At the PBEsol level, triclinic In2Ga2B4AsP7 (P1, No. 1) (P1 order with 26% unlike pairs) (remark: doubtful: a label or description may not fit the structure that was computed) shows a total energy with respect to the P1 configuration with 32% unlike-atom pairs of 9.554 meV per atom.